Simulation summary

Within r²SCAN, monoclinic Ge2HfCl7F [Cm] (remark: doubtful: it includes the strain energy of another functional's geometry) is found to have a ΔEf of -1.61 eV/atom.
tetragonal Ba2CuCl6 [I4/mmm] was studied in TPSS, where its N(E) within ~0.2 eV of EF equals 0.338 states/eV per atom.
Within rigid-ion Morse (force field), trigonal Ca2ZnO3 [P-3m1] is found to have a Voigt–Reuss–Hill shear modulus of 54.47 GPa, a Young's modulus E in the Hill approximation of 143.6 GPa, an elastic tensor component C11 of 178.7 GPa, an elastic tensor component C12 of 112.0 GPa, an elastic tensor component C13 of 92.94 GPa and an elastic tensor component C33 of 232.8 GPa.
Within GGA-PBEsol, orthorhombic Hf2MnNi2 [Immm] is found to have a N(E) within ~0.2 eV of EF of 1.136 states/eV per atom, a spin polarisation near the Fermi level of -5.53 % and a maximum local spin moment of 2.401 μ_B.